Simulation summary

ordered Ga0.5Al0.5N in P3m1, trigonal by r2SCAN => electron effective mass 0.25 m₀